Computed values

Ni5Ge2Al3 (P4/mmm)
functional: DFT-PBE
crystal density: 6.915 g/cm3
mean nearest-neighbour (NN) spacing: 2.522 Å
cell parameter a: 2.933 Å
c lattice constant: 14.51 Å
average distance from the Ge site to its 8 nearest neighbors: 2.548 Å

SrSnO3 (R-3), with the lattice vectors of CdSnO3
functional: DFT-PBEsol
min. optical phonon freq. at Γ (imag. as negative): 148.6 cm⁻¹
average high-frequency dielectric constant: 3.878
directionally averaged long-wavelength refractive index: 1.969
linear birefringence (e-ray index minus o-ray index): -0.081